Simulation summary

compound & space group & method & result \\
\hline
hexagonal O5 Sr1 Zn4 & P6$_3$mc, no. 186 & DFT (r2SCAN) & electrons' distance to the next band at their edge 0.33 eV; holes' least distance to the next band, among the states near their edge 0.00 eV; hole mass in the lightest direction 1.39 mₑ; distance from the holes' edge to the other spin's 0.00 eV; holes' distance to the next band at their edge 0.00 eV \\
rhombohedral Al1 B2 O6 Sc1 & R$\bar{3}$, no. 148 & r2SCAN+rVV10 & electrons' distance to the next band at their edge 0.26 eV; holes' least distance to the next band, among the states near their edge 0.00 eV; hole mass in the lightest direction 1.84 mₑ; hole mass in the heaviest direction 2.62 mₑ; distance from the holes' edge to the other spin's 0.00 eV; holes' distance to the next band at their edge 0.00 eV \\
monoclinic F1 Nb1 O2 & Cc, no. 9 & r2SCAN+rVV10 & electrons' distance to the next band at their edge 1.70 eV; holes' least distance to the next band, among the states near their edge 0.00 eV; hole mass in the lightest direction 2.12 mₑ; hole mass in the heaviest direction 7.10 mₑ; distance from the holes' edge to the other spin's 0.00 eV; holes' distance to the next band at their edge 0.26 eV \\
tetragonal Al2 Ca3 O6 & I4/mmm, no. 139 & DFT (r2SCAN) & electrons' distance to the next band at their edge 1.24 eV; holes' least distance to the next band, among the states near their edge 0.16 eV; hole mass in the lightest direction 0.72 mₑ; distance from the holes' edge to the other spin's 0.00 eV; holes' distance to the next band at their edge 0.20 eV \\
tetragonal B1 Li1 S2 & I$\bar{4}$2d, no. 122 & r2SCAN+rVV10 & electrons' distance to the next band at their edge 2.65 eV; holes' least distance to the next band, among the states near their edge 0.68 eV; hole mass in the lightest direction 0.42 mₑ; hole mass in the heaviest direction 0.63 mₑ; distance from the holes' edge to the other spin's 0.00 eV; holes' distance to the next band at their edge 0.74 eV \\
rhombohedral As1 Cd1 Ga1 S1 & R3m, no. 160 & r2SCAN+rVV10 & electrons' distance to the next band at their edge 1.10 eV; holes' least distance to the next band, among the states near their edge 0.00 eV; hole mass in the lightest direction 0.31 mₑ; hole mass in the heaviest direction 1.75 mₑ; distance from the holes' edge to the other spin's 0.00 eV; holes' distance to the next band at their edge 0.00 eV \\
CdZn2O3 & Cc & DFT (r2SCAN) & electrons' distance to the next band at their edge 4.69 eV; holes' least distance to the next band, among the states near their edge 0.00 eV; hole mass in the lightest direction 1.34 mₑ; hole mass in the heaviest direction 2.12 mₑ; distance from the holes' edge to the other spin's 0.00 eV; holes' distance to the next band at their edge 0.02 eV \\
orthorhombic Hg1 Mg4 S5 & Cmc2$_1$, no. 36 & DFT (r2SCAN) & electrons' distance to the next band at their edge 0.94 eV; holes' least distance to the next band, among the states near their edge 0.00 eV; hole mass in the lightest direction 1.58 mₑ; hole mass in the heaviest direction 31.97 mₑ; distance from the holes' edge to the other spin's 0.00 eV; holes' distance to the next band at their edge 0.02 eV \\
orthorhombic Si1 Te1 & Cmc2$_1$, no. 36 & DFT (r2SCAN) & electrons' distance to the next band at their edge 1.23 eV; holes' least distance to the next band, among the states near their edge 0.30 eV; hole mass in the lightest direction 0.26 mₑ; hole mass in the heaviest direction 0.95 mₑ; distance from the holes' edge to the other spin's 0.00 eV; holes' distance to the next band at their edge 1.17 eV \\
tetragonal Na1 O2 Tb1 & I4$_1$/amd, no. 141 & DFT (r2SCAN) & electrons' distance to the next band at their edge 0.07 eV; holes' least distance to the next band, among the states near their edge 0.00 eV; hole mass in the lightest direction 0.65 mₑ; distance from the holes' edge to the other spin's 0.00 eV; holes' distance to the next band at their edge 0.00 eV \\
trigonal Ag2 Ga1 In1 O4 & P$\bar{3}$m1, no. 164 & DFT (r2SCAN) & electrons' distance to the next band at their edge 1.85 eV; holes' least distance to the next band, among the states near their edge 0.00 eV; hole mass in the lightest direction 1.63 mₑ; hole mass in the heaviest direction 2.77 mₑ; distance from the holes' edge to the other spin's 0.00 eV; holes' distance to the next band at their edge 0.44 eV \\
hexagonal As1 Ga1 O1 Sr1 & P6$_3$mc, no. 186 & DFT (r2SCAN) & electrons' distance to the next band at their edge 0.09 eV; holes' least distance to the next band, among the states near their edge 0.00 eV; hole mass in the lightest direction 0.39 mₑ; hole mass in the heaviest direction 3.28 mₑ; distance from the holes' edge to the other spin's 0.00 eV; holes' distance to the next band at their edge 0.00 eV \\
tetragonal Ag1 Tb1 Te2 & P$\bar{4}$2$_1$m, no. 113 & DFT (r2SCAN) & electrons' distance to the next band at their edge 0.43 eV; holes' least distance to the next band, among the states near their edge 0.07 eV; hole mass in the lightest direction 0.35 mₑ; hole mass in the heaviest direction 0.53 mₑ; distance from the holes' edge to the other spin's 0.00 eV; holes' distance to the next band at their edge 0.10 eV \\
spinel CdIn$_2$O$_4$ & Fd$\bar{3}$m, no. 227 & r2SCAN+rVV10 & electrons' distance to the next band at their edge 4.29 eV; holes' least distance to the next band, among the states near their edge 0.00 eV; hole mass in the lightest direction 5.27 mₑ; hole mass in the heaviest direction 5.27 mₑ; distance from the holes' edge to the other spin's 0.00 eV; holes' distance to the next band at their edge 0.00 eV \\
Ruddlesden–Popper Ba$_3$Sn$_2$O$_7$ & - & r2SCAN+rVV10 & electrons' distance to the next band at their edge 1.75 eV; holes' least distance to the next band, among the states near their edge 0.00 eV; hole mass in the lightest direction 2.26 mₑ; hole mass in the heaviest direction 4.18 mₑ; distance from the holes' edge to the other spin's 0.00 eV; holes' distance to the next band at their edge 0.38 eV \\
monoclinic As1 P3 Si2 Zn2 & C2, no. 5 & r2SCAN+rVV10 & electrons' distance to the next band at their edge 0.64 eV; holes' least distance to the next band, among the states near their edge 0.07 eV; hole mass in the lightest direction 0.24 mₑ; hole mass in the heaviest direction 0.86 mₑ; distance from the holes' edge to the other spin's 0.00 eV; holes' distance to the next band at their edge 0.13 eV \\
cubic Au3 Bi4 Nd3 & I$\bar{4}$3d, no. 220 & r2SCAN+rVV10 & electrons' distance to the next band at their edge 0.54 eV; holes' least distance to the next band, among the states near their edge 0.00 eV; hole mass in the lightest direction 1.19 mₑ; hole mass in the heaviest direction 1.19 mₑ; distance from the holes' edge to the other spin's 0.00 eV; holes' distance to the next band at their edge 0.00 eV \\
CuIn2AsTe2 & I-4m2 & r2SCAN+rVV10 & electrons' distance to the next band at their edge 1.45 eV; holes' least distance to the next band, among the states near their edge 0.00 eV; hole mass in the lightest direction 0.44 mₑ; hole mass in the heaviest direction 0.56 mₑ; distance from the holes' edge to the other spin's 0.00 eV; holes' distance to the next band at their edge 0.00 eV \\
Ba3Y2O6 & I4/mmm & a calculation of effective masses (r2SCAN on HSE06's structure, without spin-orbit coupling) & electrons' distance to the next band at their edge 1.98 eV; holes' least distance to the next band, among the states near their edge 0.04 eV; hole mass in the lightest direction 1.13 mₑ; distance from the holes' edge to the other spin's 0.00 eV; holes' distance to the next band at their edge 0.11 eV \\
hexagonal Al2 Au1 Cu1 O4 & P$\bar{6}$m2, no. 187 & DFT (r2SCAN) & electrons' distance to the next band at their edge 1.90 eV; holes' least distance to the next band, among the states near their edge 0.18 eV; hole mass in the lightest direction 0.58 mₑ; hole mass in the heaviest direction 7.25 mₑ; distance from the holes' edge to the other spin's 0.00 eV; holes' distance to the next band at their edge 0.28 eV \\
CdZn3Se4 & P-43m & DFT (r2SCAN) & electrons' distance to the next band at their edge 1.84 eV; holes' least distance to the next band, among the states near their edge 0.00 eV; hole mass in the lightest direction 0.75 mₑ; hole mass in the heaviest direction 0.75 mₑ; distance from the holes' edge to the other spin's 0.00 eV; holes' distance to the next band at their edge 0.00 eV \\
MgZn2Te3 & Cc & DFT (r2SCAN) & electrons' distance to the next band at their edge 0.49 eV; holes' least distance to the next band, among the states near their edge 0.00 eV; hole mass in the lightest direction 0.52 mₑ; hole mass in the heaviest direction 0.73 mₑ; distance from the holes' edge to the other spin's 0.00 eV; holes' distance to the next band at their edge 0.01 eV \\
monoclinic Ge1 S4 Si1 & P2$_1$/c, no. 14 & DFT (r2SCAN) & electrons' distance to the next band at their edge 0.20 eV; holes' least distance to the next band, among the states near their edge 0.00 eV; hole mass in the lightest direction 1.17 mₑ; distance from the holes' edge to the other spin's 0.00 eV; holes' distance to the next band at their edge 0.01 eV \\
BiO2 & C2/c & DFT (r2SCAN) & electrons' distance to the next band at their edge 1.84 eV; holes' least distance to the next band, among the states near their edge 0.06 eV; hole mass in the lightest direction 1.68 mₑ; hole mass in the heaviest direction 5.32 mₑ; distance from the holes' edge to the other spin's 0.00 eV; holes' distance to the next band at their edge 0.51 eV \\
rhombohedral K1 S2 Tb1 & R$\bar{3}$m, no. 166 & DFT (r2SCAN) & electrons' distance to the next band at their edge 3.08 eV; holes' least distance to the next band, among the states near their edge 0.00 eV; hole mass in the lightest direction 0.62 mₑ; hole mass in the heaviest direction 3.60 mₑ; distance from the holes' edge to the other spin's 0.00 eV; holes' distance to the next band at their edge 0.00 eV \\
Ag2ZnAlF7 & Imma & r2SCAN+rVV10 & electrons' distance to the next band at their edge 3.71 eV; holes' least distance to the next band, among the states near their edge 0.00 eV; hole mass in the lightest direction 13.42 mₑ; distance from the holes' edge to the other spin's 0.00 eV; holes' distance to the next band at their edge 0.08 eV \\
dolomite-type MgSn(BO$_3$)$_2$ & - & DFT (r2SCAN) & electrons' distance to the next band at their edge 2.78 eV; holes' least distance to the next band, among the states near their edge 0.00 eV; hole mass in the lightest direction 2.52 mₑ; hole mass in the heaviest direction 11.9 mₑ; distance from the holes' edge to the other spin's 0.00 eV; holes' distance to the next band at their edge 0.19 eV \\
ilmenite-type CuVO$_3$ & R$\bar{3}$, no. 148 & DFT (r2SCAN) & electrons' distance to the next band at their edge 0.20 eV; holes' least distance to the next band, among the states near their edge 0.00 eV; hole mass in the lightest direction 4.25 mₑ; hole mass in the heaviest direction 4.88 mₑ; distance from the holes' edge to the other spin's 0.00 eV; holes' distance to the next band at their edge 0.02 eV \\
orthorhombic Ag1 Al1 Mg2 S4 & Pmn2$_1$, no. 31 & DFT (r2SCAN) & electrons' distance to the next band at their edge 1.21 eV; holes' least distance to the next band, among the states near their edge 0.00 eV; hole mass in the lightest direction 0.91 mₑ; hole mass in the heaviest direction 6.12 mₑ; distance from the holes' edge to the other spin's 0.00 eV; holes' distance to the next band at their edge 0.00 eV \\
NiSiO3 & C2/c & r2SCAN+U & electrons' distance to the next band at their edge 0.04 eV; electrons' least distance to the next band, among the states near their edge 0.00 eV; distance from the electrons' edge to the other spin's 0.00 eV; hole mass in the lightest direction 1.56 mₑ; holes' distance to the next band at their edge 0.38 eV; holes' least distance to the next band, among the states near their edge 0.17 eV \\
Bi3WO7 & C2 & r2SCAN+rVV10 & electrons' distance to the next band at their edge 0.19 eV; holes' least distance to the next band, among the states near their edge 0.09 eV; hole mass in the lightest direction 0.85 mₑ; hole mass in the heaviest direction 6.87 mₑ; distance from the holes' edge to the other spin's 0.00 eV; holes' distance to the next band at their edge 0.14 eV \\
tetragonal Al1 Ca1 O4 Sm1 & I4mm, no. 107 & r2SCAN+rVV10 & electrons' distance to the next band at their edge 1.97 eV; holes' least distance to the next band, among the states near their edge 0.21 eV; hole mass in the lightest direction 0.84 mₑ; distance from the holes' edge to the other spin's 0.00 eV; holes' distance to the next band at their edge 0.62 eV \\